DFT results

The Ga 2p3/2 core level of Ga2Te5 (I4/m) was studied in HSE06, where its binding energy from the valence band top equals 1113.75 eV.

The barium 3d5/2 core state in barium nickel oxide (BaNi₄O₈) (R3̄m) was studied in r2SCAN+U, where its binding energy from the valence band top equals 777.92 eV.

The oxygen 1s core state in aluminum molybdenum oxide (Al₂Mo₃O₁₂) (Pbcn) (reference: IrO2, in space group 136) was studied in r²SCAN, where its binding energy from the valence band top equals 528.43 eV, its binding energy shift equals -1.57 eV, its initial state part of the shift equals -3.36 eV and its screening part of the shift equals 1.79 eV.

Within r²SCAN, the strontium 3d core state in strontium yttrium rhodium oxide (Sr₃YRhO₆) (R3̄c) (reference: strontium, in space group 225) is found to have a binding energy from the valence band top of 132.22 eV, a binding energy shift of -1.98 eV, an initial state part of the shift of -3.50 eV and a screening part of the shift of 1.52 eV.

The bismuth 4f7/2 core state in bismuth scandium uranium oxide (BiScUO₆) (P3̄1c) was studied in HSE06, where its binding energy from the valence band top equals 155.81 eV.

The aluminum 2p core state in ordered Ga₀.₂₅Al₀.₇₅N (Cm) (reference: aluminium, in space group 225) was studied in r²SCAN, where its binding energy from the valence band top equals 71.50 eV, its binding energy shift equals -1.20 eV, its initial state part of the shift equals -3.03 eV and its screening part of the shift equals 1.83 eV.

Within HSE06, the calcium 2p3/2 core state in ordered Sr₀.₇₅Ca₀.₂₅O (Cmmm) is found to have a binding energy from the valence band top of 343.00 eV.

Within HSE06, the phosphorus 2p3/2 core state in Sr₃P₆O₆N₈ (P3̄) is found to have a binding energy from the valence band top of 130.89 eV.

The phosphorus 2p3/2 core state in BaFe₂(PO₄)₂ (P1) was studied in HSE06, where its binding energy from the valence band top equals 132.01 eV.

The aluminum 2p core state in aluminum fluoride (AlF₃) (Cmcm) (reference: aluminium, in space group 225) was studied in r²SCAN, where its binding energy from the valence band top equals 72.13 eV, its binding energy shift equals -0.57 eV, its initial state part of the shift equals -4.34 eV and its screening part of the shift equals 3.77 eV.

Within r²SCAN, the nitrogen 1s core state in ordered In₀.₂₅Ga₀.₇₅N (Cm) (reference: TiN, in space group 225) is found to have a binding energy from the valence band top of 395.65 eV, a binding energy shift of -1.52 eV, an initial state part of the shift of -2.18 eV and a screening part of the shift of 0.66 eV.

Within r²SCAN, the nitrogen 1s core state in ordered Ga₀.₇₅Al₀.₂₅N (Cm) (reference: TiN, in space group 225) is found to have a binding energy from the valence band top of 395.47 eV, a binding energy shift of -1.70 eV, an initial state part of the shift of -2.76 eV and a screening part of the shift of 1.06 eV.

Within r²SCAN, the oxygen 1s core state in wolframite-type InNbO₄ (reference: IrO2, in space group 136) is found to have a binding energy from the valence band top of 527.76 eV, a binding energy shift of -2.24 eV, an initial state part of the shift of -3.52 eV and a screening part of the shift of 1.28 eV.

The oxygen 1s core state in Sr₃SiO₅ (P4/ncc) was studied in HSE06, where its binding energy from the valence band top equals 527.31 eV.

Within r²SCAN, the Te 3d core level of MgHg3Te4 (P-43m) (reference: NiTe2, in space group 164) is found to have a binding energy from the valence band top of 572.10 eV, a binding energy shift of -0.52 eV, an initial state part of the shift of -1.19 eV and a screening part of the shift of 0.67 eV.

Within HSE06, the Ge 3d5/2 core level of Ba3GeO (Pnma) is found to have a binding energy from the valence band top of 27.25 eV.

Within HSE06, the sulfur 2p3/2 core state in wurtzite-stannite Cu₂CdSiS₄ is found to have a binding energy from the valence band top of 161.36 eV.

Within HSE06, the oxygen 1s core state in strontium vanadium oxide (SrV₂O₆) (Pnma) is found to have a binding energy from the valence band top of 526.35 eV.

Within HSE06, the tin 3d5/2 core state in cesium tin oxide (Cs₄SnO₄) (P2₁/c) is found to have a binding energy from the valence band top of 480.69 eV.

Within HSE06, the Al 2p3/2 core level of Al2O3 (Pbcn) is found to have a binding energy from the valence band top of 71.08 eV.

Within HSE06, the As 3d5/2 core level of Al4Sb3As (P-43m) is found to have a binding energy from the valence band top of 40.06 eV.

Within r²SCAN, the Bi 4f core level of SrBi2Ta2O9 (I4/mmm) (reference: bismuth, in space group 166) is found to have a binding energy from the valence band top of 157.73 eV, a binding energy shift of 0.73 eV, an initial state part of the shift of -0.49 eV and a screening part of the shift of 1.22 eV.

Within HSE06, the arsenic 3d5/2 core state in gallium bismuth arsenide (Ga₈BiAs₇) (F4̄3m) is found to have a binding energy from the valence band top of 40.35 eV.

The oxygen 1s core state in ilmenite MgTiO₃ was studied in HSE06, where its binding energy from the valence band top equals 526.13 eV.